{"formula": "SiHI₃* dissociation to SiHI₂* + I* on the CoSi₂(110) surface exposing both Co and Si", "xc": "rev-vdW-DF2", "remark": "not checked against measurements", "reaction energy with each species adsorbed separately [eV]": -1.35}
{"formula": "Ge(111) capped by a monolayer of H, one on each topmost Ge", "case": "etch step (*Ge)SiCl3 + Cl(g) → *Ge• + SiCl4(g) (Cl• breaking the last Si-Ge back bond, from the Si side), 1.25 nm² surface cell", "xc": "HSE06-D3(BJ)//r²SCAN+rVV10", "remark": "not checked against measurements; without the halogen atom's spin-orbit coupling", "overall reaction energy at the most favorable site found, separated reactants to separated products [eV]": -1.42}
{"formula": "the reaction MoBr2* + H* → MoBr* + HBr* on Si-terminated hexagonal MoSi2(10-11)", "xc": "r²SCAN+rVV10//rev-vdW-DF2", "remark": "this method puts whole depositions too far uphill", "reaction energy with each species adsorbed separately [eV]": 1.49}
{"formula": "the reaction Al(CH3CH(CH2)CH3)2(Me-amd)* → Al(CH3CH(CH2)CH3)2* + Me-amd* on Al/Ru-terminated RuAl(110)", "case": "Me-amd: N,N'-dimethylacetamidinate", "xc": "RPBE//rev-vdW-DF2", "remark": "this method puts whole depositions too far uphill", "reaction energy with each species adsorbed separately [eV]": -0.63}